Crystal, Theory, Remark, E°_red (vs. SHE) [V]
aqueous reduction half-cell reaction [VOF(OH)(H2O)3] + H⁺ + e⁻ ⇌ [VF(OH)2(H2O)3], PBE0-D3(BJ)/SMD//B3LYP-D4 with 12 explicit outer waters, the method's mean absolute error on like measurements is 0.19 V; a structure keeps a stray imaginary mode, 0.57
the aqueous half-reaction [TiCl3(H2O)3]⁺ + e⁻ ⇌ [TiCl3(H2O)3], r²SCAN-D4/SMD//B3LYP-D4 with no outer waters and a literature proton hydration energy, the same calculation in ωB97M-V/SMD missed its lab check; the method's mean absolute error on like measurements is 0.26 V, 0.31
reduction of neutral [VOF(OH)(H2O)3] to the monoanion [VF(OH)3(H2O)2]⁻ in water, ωB97M-V/SMD//B3LYP-D4 with 12 explicit outer waters, the method's mean absolute error on like measurements is 0.19 V; a structure keeps a stray imaginary mode, 0.05
"one-electron, one-H⁺ reduction of the aqueous dianion [VO2F2(OH)]²⁻ giving [VOF2(OH)2]²⁻", r²SCAN-D4/SMD//B3LYP-D4 with no outer waters, the same calculation in ωB97M-V/SMD missed its lab check; the method's mean absolute error on like measurements is 0.26 V, 0.18